TaNbO5 (P21/m), +1.6% biaxial strain in the (001) plane
functional: GGA-PBE
lattice constant a: 4.013 angstrom
b lattice parameter: 3.917 angstrom
c-axis length: 12.90 angstrom
crystal density: 5.794 g/cc
average nearest-neighbor distance: 1.885 angstrom
shortest Nb nearest-neighbour distance: 1.781 angstrom

VW2 (Fmmm), -0.8% biaxial strain in the (001) plane
functional: GGA-PBEsol
lattice constant a: 3.074 angstrom
b lattice parameter: 4.393 angstrom
c-axis length: 13.08 angstrom
crystal density: 15.74 g/cc
average nearest-neighbor distance: 2.634 angstrom
shortest W nearest-neighbour distance: 2.634 angstrom

InGaAlSb3 (Cm, monoclinic), starting from monoclinic Cm structure 1
functional: GGA-PBEsol
lattice constant a: 7.669 angstrom
b lattice parameter: 13.29 angstrom
c-axis length: 7.673 angstrom
crystal density: 5.191 g/cc
average nearest-neighbor distance: 2.680 angstrom
conventional unit cell angle β: 109.3 degrees

ZrFeC4 (I4/mmm, tetragonal)
functional: GGA-PBE
lattice constant a: 7.117 angstrom
c-axis length: 8.497 angstrom

Sc3InGa2N6 (Cm), -0.75% biaxial strain in the (001) plane
functional: GGA-PBEsol
lattice constant a: 16.00 angstrom
b lattice parameter: 3.126 angstrom
c-axis length: 5.444 angstrom
crystal density: 6.109 g/cc
average nearest-neighbor distance: 2.171 angstrom
shortest Ga nearest-neighbour distance: 2.134 angstrom

PbSnSTe (R3m, rhombohedral), pressure: 0.5 GPa
functional: GGA-PBE
lattice constant a: 4.374 angstrom
c-axis length: 21.45 angstrom
crystal density: 6.806 g/cc
average nearest-neighbor distance: 3.019 angstrom
shortest Sn nearest-neighbour distance: 3.003 angstrom
largest Sn–ligand distance in the first coordination shell: 3.128 angstrom

HfTiO4 (P21/c, monoclinic), +2% axial strain in the [100] direction
functional: GGA-PBEsol
lattice constant a: 5.710 angstrom
b lattice parameter: 4.673 angstrom
c-axis length: 5.645 angstrom
crystal density: 7.023 g/cc
average nearest-neighbor distance: 1.970 angstrom
shortest O nearest-neighbour distance: 1.943 angstrom
experiment: unstrained HfTiO4 (Pbcn): density = 7.21 g/cm³

GaAl2AsSb2 (P3m1), -2% biaxial strain in the (11-20) plane
functional: GGA-PBE
lattice constant a: 4.238 angstrom
c-axis length: 10.29 angstrom
crystal density: 4.516 g/cc
average nearest-neighbor distance: 2.554 angstrom
shortest Ga nearest-neighbour distance: 2.616 angstrom
largest Ga–ligand distance in the first coordination shell: 2.641 angstrom